Simulation summary

| compound | symmetry | case | theory | remark | result |
|---|---|---|---|---|---|
| gas-phase reaction VCp2 + NH3 → VCp(NH2) + CpH | - | - | ωB97M(2)//PBE0-D3(BJ) | not checked against measurements; the saddle lies below the separated products; the barrier from the reactants' complex may be much higher | enthalpy of activation at 298 K (one step, relative to separated reactants) 170.2 kJ mol⁻¹ |
| α-Al2O3 | R-3c | Se on O's site, net spin 0 μB at charge +6 and 1 μB at charge +5 | HISS | it has rearranged away from the named sites; an unsure charge correction; this method missed its lab check | E(6+/5+) - E_VBM 0.64 eV; E_CBM - E(6+/5+) 8.80 eV |
| amorphous indium gallium zinc oxide with an atomic ratio of In:Ga:Zn = 2:2:1 | - | Ga atom (neighbours O at 1.83, 1.93, 1.93, 2.00 and 2.09 Å; nearest metal In at 3.06 Å; 4.19 Å from the defect) at interstitial H (charge 0; as H on metal; nearest metals Zn at 1.7 Å, Ga at 1.9 Å, In at 2.9 Å, Ga at 3.1 Å and In at 3.1 Å) | LAK on r2SCAN geometries | a learned potential made the glass; the structure isn't a minimum in HSE06; this form is never the stable one in HSE06 | s-orbital spin population in the atom's PAW sphere -0.002 electrons; p component of the local spin magnetization in the PAW sphere -0.001 electrons; d-orbital spin population in the atom's PAW sphere 0.001 electrons |
| B-tantala | C2/c | Sb_Ta center | DFT-r2SCAN | - | Bader charge of the Sb atom in charge state 0 3.16 e; Bader charge of the Sb atom in charge state -2 2.17 e |
| conversion of surface-bound MoF5 and AlH3 into surface-bound AlH3F and MoF4 on Mo(110) | - | - | harmonic transition-state theory on optB88-vdW//rev-vdW-DF2 | the same calculation in rev-vdW-DF2 missed its lab check on barriers; a reactant or product has no intact minimum; further bonds break past the saddle | log₁₀(k1/s⁻¹), forward step, per site with θ = 1 for each adsorbed reactant, T = 200 °C 5.2; log₁₀(k1/s⁻¹), forward step, per site with θ = 1 for each adsorbed reactant, T = 300 °C 6.6; log₁₀(k1/s⁻¹), forward step, per site with θ = 1 for each adsorbed reactant, T = 400 °C 7.5 |
| dissociative attachment process e + Sn(O)H → O + SnH⁻ in the gas phase | - | - | B2GP-PLYP-D3(BJ)//ωB97X-D3(BJ) | not checked against measurements | 0 K thermochemical limit for the reaction 2.34 eV |
| B-doped Ge (Fd-3m, 3.4×10²⁰ cm⁻³, 0.781 at.% substitutional B) | - | periodic neutral impurities, r2SCAN lattice of the undoped host, spin-orbit coupling neglected, conduction band minimum taken at the L point | DFT-r2SCAN | the same calculation in HSE06 missed its lab check; the band edge that is followed isn't the host's outermost in this method | computed doping-induced band gap change between the host-like band edges -0.015 eV |
| TS of the protolysis Ir(CH2CHCH2)(CO)3(g) + CH3OH(g) → Ir(CH3O)(CO)3(g) + CH3CHCH2(g) | - | singlet PES | ωB97X-D3(BJ) | - | r_Ir–C (breaking bond) 2.31 Å; bond order (Mayer) of the Ir–C bond undergoing cleavage 0.62; r_H–O (breaking bond) 1.19 Å; bond order (Mayer) of the H–O bond undergoing cleavage 0.45; forming Ir–O bond length 2.08 Å; Mayer bond order of the developing iridium–oxygen bond 0.43 |
| bare AlN(10-10) | - | ordered monolayer of the thiol C18H38S (R-SH → RS* + H*, R = octadecyl, H* on a surface anion), 2.59 molecules per nm², 2 per cell | BEEF-vdW on rev-vdW-DF2 geometries | this kind of calculation missed its lab check; such changes were mostly too negative | surface-dipole contribution to the work function change on coating (vacuum-level step, no band bending) -0.61 eV |
| amorphous InGaZnO4 of low density (5.53 g/cm³) | - | O atom (bonded to 1 In and 2 Ga; 1.97 Å from the defect) at interstitial H (charge -1; as a hydroxyl; nearest metals Ga at 2.3 Å, Ga at 2.4 Å, Ga at 3.0 Å, Ga at 3.0 Å and Ga at 3.1 Å) | DFT-r2SCAN | not checked against measurements; a learned potential made the glass; metals trap two of the electrons, and in HSE06 such forms are almost never as stable as charge +1; includes a lasting rearrangement of the glass; without the cell's charged background, about 0.2 eV higher per unit of positive charge; with the core hole its sign may differ | initial-state chemical shift of the O 1s binding energy from its mean in the defect-free film 0.26 eV; initial-state O 1s core-level binding energy shift relative to the same atom in the defect-free structure 0.10 eV |
| a free-standing (001) film of 2 cation layers cut from polar orthorhombic (Pca21) Hf0.5Zr0.5O2 | - | polar axis c, Hf and Zr in alternate planes, with 1 × (F⁻ added on the positive face and O replaced by F on the negative face) per 26 Å² cell | r2SCAN on r2SCAN+rVV10 geometries | not checked against measurements; it may have no barrier to the lower form; rough, as the bare film leaves this phase; only metastable | reaction energy ΔEr of the bare film with HF, releasing H2O, per pair of charges placed on the faces (negative if exothermic) -1.483 eV |
| SiCl3N(CH3)2 adsorbed on Si-terminated NbSi2(10-12) | - | - | RPBE//rev-vdW-DF2 | the same calculation in rev-vdW-DF2 missed its lab check | chemisorption or physisorption energy (negative if bound) 0.39 eV; E_form relative to CH4, NH3, SiH4, HCl and H2 gases 0.20 eV |
| gas-phase dissociative ionization e⁻ + i-C3F7CN → i-C3F7⁺ + CN + 2 e⁻ | - | parent molecule: heptafluoroisobutyronitrile | B2GP-PLYP-D3(BJ)//ωB97X-D3(BJ) | this method's mean absolute error is over its lab check's limit | 0 K thermochemical limit for the reaction 14.84 eV |
| hydroxylated α-cristobalite SiO2(101) (single silanols, 4.9 OH/nm²) | - | C atom (in C6H17HfN2; bonded to 2 H, N and C; one of 2 alike) of the adsorbed product of the step O-Hf(NEtMe)3* + H2 → O-HfH(NEtMe)2* + HNEtMe (earlier: Hf(NEtMe)4 binds at O-H and loses NEtMe as HNEtMe), adsorbed at an areal density of 0.61/nm² | PBEsol ΔSCF on r2SCAN+rVV10 geometries | not checked against measurements; the product may have lower forms | C 1s binding energy shift relative to C bonded to 2 H, N and C in gas-phase Hf(NEtMe)4 -0.23 eV |
| orthorhombic SrNbO3 | - | r2SCAN-relaxed structure, a < c < b | r2SCAN + Boltzmann transport with a constant mean free path | this method missed its lab check | weak-field ordinary Hall coefficient at 295 K with the magnetic field along the a axis -3.07 ×10⁻¹⁰ m³/C; ordinary Hall coefficient R0 at 295 K in a weak field parallel to b (negative for electron-like carriers) -3.12 ×10⁻¹⁰ m³/C; low-field ordinary Hall coeff. (295 K, B ∥ c, n-type negative) -3.04 ×10⁻¹⁰ m³/C; 295 K ordinary Hall coeff. (low field, avg. over directions, − for electrons, + for holes) -3.08 ×10⁻¹⁰ m³/C |
| symmetric [1-10] tilt grain boundary on the (112) plane of C11b MoSi2 containing S in place of Si | - | areal solute density 4.89 atoms/nm² | r2SCAN + Landauer transport | this method missed its lab check on pure metals' clean boundaries; may not be converged; sensitive to the cell, as the crystal has few channels | solute contribution to the specific grain boundary resistance -3.5 fΩ m²; RA product 11.4 fΩ m²; average electron reflection coefficient 59.7 %; conductance per area from the Landauer formula 0.05243 ×10¹⁵ S/m² |